Computed values

formula & method & E$_{act}$ vs. separately adsorbed reactants [eV] \\
\hline
reaction of adsorbed cyclo[CH(O)CHCH$_2$CH$_2$CHCH] with adsorbed O to adsorbed cyclo[CH(O)CHCHCH$_2$CHCH] and OH on Ir(100) & RPBE//rev-vdW-DF2 & 1.16 \\